## ZrTi$_{2}$SnSe$_{8}$ [No. 3]
r2SCAN+D3(BJ) results
volume: 24.1 Å³/atom

## Pb$_{3}$ZrTi$_{2}$O$_{9}$ [No. 6]
PET-MAD-S 1.6 (machine-learned potential) results
volume: 13.5 Å³/atom